DFT results

r2SCAN+U run on Cs3Cu2HgF9 (C2) finished: average Bader volume per Cs atom = 30.1 Å³, average Bader volume per Cu atom = 9.6 Å³, average Bader volume per Hg atom = 17.6 Å³, average Bader volume per F atom = 13.7 Å³
r2SCAN run on monoclinic Ba2La2Ge4O13 (#15) finished: average Bader volume per Ba atom = 24.4 Å³, average Bader volume per La atom = 18.5 Å³, average Bader volume per Ge atom = 8.1 Å³, average Bader volume per O atom = 15.6 Å³
r2SCAN run on monoclinic Sc2VCo2 (#15) finished: average Bader volume per Sc atom = 11.6 Å³, average Bader volume per V atom = 15.6 Å³, average Bader volume per Co atom = 20.4 Å³
r2SCAN+rVV10 run on Rb2AgHgCl6 (P21/c) finished: average Bader volume per Rb atom = 28.8 Å³, average Bader volume per Ag atom = 16.6 Å³, average Bader volume per Hg atom = 19.9 Å³, average Bader volume per Cl atom = 31.0 Å³
r2SCAN run on Ti2Ta4In3C3 (C2/c) finished: average Bader volume per Ti atom = 10.0 Å³, average Bader volume per Ta atom = 14.8 Å³, average Bader volume per In atom = 22.9 Å³, average Bader volume per C atom = 11.9 Å³
r2SCAN+rVV10 run on orthorhombic La3InSb (#69) finished: average Bader volume per La atom = 27.6 Å³, average Bader volume per In atom = 38.7 Å³, average Bader volume per Sb atom = 38.3 Å³
r2SCAN run on tetragonal Bi2CrO6 (#136) finished: average Bader volume per Bi atom = 14.2 Å³, average Bader volume per Cr atom = 7.7 Å³, average Bader volume per O atom = 13.3 Å³
r2SCAN run on orthorhombic Mn3CoP2 (#26) finished: average Bader volume per Mn atom = 10.2 Å³, average Bader volume per Co atom = 10.7 Å³, average Bader volume per P atom = 14.7 Å³
r2SCAN run on hexagonal Sc3RuRh2Ga3 (#189) finished: average Bader volume per Sc atom = 10.6 Å³, average Bader volume per Ru atom = 20.5 Å³, average Bader volume per Rh atom = 23.1 Å³, average Bader volume per Ga atom = 16.6 Å³
r2SCAN run on orthorhombic Fe2CoSi (#71) finished: average Bader volume per Fe atom = 10.5 Å³, average Bader volume per Co atom = 11.3 Å³, average Bader volume per Si atom = 12.2 Å³
r2SCAN run on LaNiCu4 (P-6m2) finished: average Bader volume per La atom = 20.5 Å³, average Bader volume per Ni atom = 13.8 Å³, average Bader volume per Cu atom = 14.1 Å³
r2SCAN+U run on monoclinic CsV2O5 (#14) finished: average Bader volume per Cs atom = 36.7 Å³, average Bader volume per V atom = 7.7 Å³, average Bader volume per O atom = 17.0 Å³